Simulation summary

compound & symmetry & case & method & remark & average electron effective mass [m_0] & measured \\
\hline
trigonal InAlB$_2$N$_4$ & P3m1, No. 156 & - & vdW-DF & - & 0.40 & - \\
VOBr3 & Aem2 & - & HSE06+D3 & doubtful & 4.07 & - \\
tetragonal CsBe$_4$As$_3$ & P4/mmm, No. 123 & - & r2SCAN & - & 0.36 & - \\
rhombohedral MgLa$_2$HfO$_6$ & R$\bar{3}$, No. 148 & same cell size and shape as MgLa$_2$GeO$_6$ & vdW-DF-cx & - & 1.89 & - \\
W3MoO12 & I4mm & - & MS2 & doubtful: the result may have an error that comes from the set-up or the analysis & 0.25 & - \\
monoclinic Bi$_2$Te$_3$ & C2, No. 5 & - & r2SCAN+rVV10 & - & 0.12 & Bi2Te3 (tetradymite, R-3m): electron mass = 0.58 m_e (density-of-states) \\
monoclinic K$_2$PdHg$_2$Cl$_8$ & C2/m, No. 12 & biaxially strained by +3% in the (100) plane, cell otherwise fixed & GLLB-SC & - & 2.69 & - \\
orthorhombic Al$_4$CO$_4$ & Cmc2$_1$, No. 36 & -1% isotropic strain within the (001) plane & HSE06 & - & 0.40 & - \\
defect pyrochlore NaTaO$_3$ & - & - & PBEsol & - & 0.57 & - \\
Cs4Mg2Cd2Sb3As & Fmm2 & - & r2SCAN & - & 0.20 & - \\
Au2HgSiS3Se & Cm & on the lattice of Ag2HgSiS3Se & BEEF-vdW & doubtful: the gap is so narrow that the bands may be inverted & 0.34 & - \\
rhombohedral Sr$_8$TiRuO$_{12}$ & R$\bar{3}$, No. 148 & - & r2SCAN & doubtful & 3.11 & - \\
orthorhombic MgSiN2 & Pna21 & at 6 GPa & WC & - & 0.38 & - \\
rhombohedral SrMg$_2$Bi$_2$O$_8$ & R$\bar{3}$, No. 148 & - & mBEEF & - & 0.38 & - \\
C7H5IO2 & P21 & at 1.5 GPa & vdW-DF & doubtful & 4.12 & - \\
trigonal InSiO$_3$ & P$\bar{3}$1m, No. 162 & uniaxial [1$\bar{1}$00] strain of -3% & r2SCAN & - & 0.35 & - \\
CrSiSe3 & R-3 & - & r2SCAN+rVV10 & - & 0.51 & - \\
cubic BeHg$_3$S$_4$ & P$\bar{4}$3m, No. 215 & - & r2SCAN & - & 0.11 & - \\
TlYbF3 & Pm-3m & - & r2SCAN+rVV10 & - & 0.44 & - \\
trigonal Ga$_5$Al$_3$TeSe$_7$ & P3m1, No. 156 & -1.5% isotropic strain within the (0001) plane & LDA & - & 0.53 & - \\
C4H5N3O5 & P-1 & - & HSE06+D3(BJ) & doubtful & 3.97 & - \\
PbBi2Ta2O9 & I4/mmm & - & WC & - & 0.46 & - \\
tetragonal CdGa$_2$SiAs$_4$ & I$\bar{4}$2m, No. 121 & - & r2SCAN-L & - & 0.05 & - \\
orthorhombic Li$_2$InNiF$_8$ & Cmmm, No. 65 & - & r2SCAN+rVV10 & doubtful & 3.09 & - \\
C22F14 & P21/c & - & LDA & - & 3.43 & - \\
YBrClI & P-1 & +0.5% uniaxial strain along [010] & r2SCAN+D3(BJ) & - & 1.27 & - \\
trigonal KRuAlH$_6$ & P312, No. 149 & - & LDA & - & 0.89 & - \\
trigonal Ga$_3$Se$_2$S & P3m1, No. 156 & -0.75% isotropic strain within the (0001) plane & MS2 & - & 0.24 & - \\
KAlTe2 & P42/m & +3% biaxial strain in the (001) plane & PBEsol & - & 0.74 & - \\
monoclinic CsGaSe$_2$ & C2/c, No. 15 & - & rSCAN & doubtful & 0.68 & - \\
monoclinic C$_4$H$_8$N$_2$O$_3$ & P2$_1$, No. 4 & - & HSE06+D3 & - & 2.53 & - \\
monoclinic CCl$_3$F$_3$Si & C2/m, No. 12 & under 1 GPa pressure & r2SCAN+D4 & - & 2.03 & - \\